We ran DFT (PBEsol) on monoclinic Hf₂TiN₃ [P2/m, no. 10] and found that its DOS within ~0.4 eV of EF is 0.362 states/eV per atom. We ran MACE-MPA-0+D3(BJ) (machine-learned potential) on rhombohedral AgLiCl₂ [R-3m, no. 166] (uniaxial strain ε = +1% along [0001]) and found that its cell volume per atom is 18.6 A^3/atom. We ran vdW-DF-cx on trigonal ordered Ta₀.₅Nb₀.₅SSe [P3m1, no. 156] and found that its DOS within ~0.2 eV of EF is 0.854 states/eV per atom. We ran GLLB-SC on GaAlN2 [P3m1] (-3% biaxial strain in the (0001) plane, other dimensions held) and found that its electron band mass is 0.28 m_0. When monoclinic GaAl₆P₇ [Cm, no. 8] is calculated with MACE-MPA-0+D3(BJ) (machine-learned potential), the softest optical mode frequency at q = 0 (negative if unstable) is 85.98 cm-1. We ran GFN1-xTB (tight binding) on hexagonal NbMoS₄ [P-6m2, no. 187] (uniaxial strain ε = +1% along [11-20]) and found that its cell volume per atom is 17.1 A^3/atom. When monoclinic ScGaInAlO₆ [Cm, no. 8] (uniaxial strain ε = -0.8% along [010]) is calculated with DFT (PBEsol), the strain energy Es is 0.635 meV/atom and the uniaxial stress (tension positive) is -1.987 GPa. We ran DFT (PBE) on BaCuNiP2 [I-4m2] and found that its DOS within ~0.2 eV of EF is 0.616 states/eV per atom. We ran DFT (PBE) on tetragonal HfVSe₄ [P4/mmm, no. 123] and found that its E_f is -0.65 eV per atom. We ran MACE-MPA-0 (machine-learned potential) on Mn2PtGa [Pmmm] (+1% uniaxial strain along [010]) and found that its strain energy Es is 0.474 meV/atom and its uniaxial stress (tension positive) is 1.120 GPa. We ran MACE-MPA-0 (machine-learned potential) on Ti3TaSi4 [Pmmm] (-1.2% uniaxial strain along [001]) and found that its strain energy Es is 0.816 meV/atom and its uniaxial stress (tension positive) is -1.431 GPa. When trigonal In₂AlN₃ [P3m1, no. 156] ((0001) in-plane biaxial strain of +2%) is calculated with mBJ, the reciprocal of the direction-averaged inverse hole effective mass is 0.554 m_0.